DFT results

Zn₃La₃Ge₂SbO₁₄ [P321, no. 150] by GW (G0W0@r2SCAN) => theoretical E_gap 5.44 eV
Pt₂Pd₃Ca₈ [Cmmm, no. 65] by r2SCAN meta-GGA => bare Drude plasma energy 2.53 eV, minimum unscreened plasma energy over polarizations 2.30 eV, lowest plasmon energy 9.56 eV, LSPR quality factor −ε′/ε″ (λ = 633 nm) 0.70, solar-weighted absorptance of an optically thick sample 40 %, luminous transmittance of a 10 nm thick film 38 %
InZr₃ [I4/mmm, no. 139] by r2SCAN meta-GGA => ratio of absorption cross-section to particle volume for a small sphere suspended in water at wavelengths of 400 to 700 nm 14 μm²/μm³, ratio of absorption cross-section to particle volume for a small sphere suspended in water at wavelengths of 700 to 1350 nm 5.1 μm²/μm³
Rb3CmSb2O6 [P-3m1] by r2SCAN meta-GGA => in-plane (ab) hole effective mass 1.8 m0, mh* (∥ c) 14 m0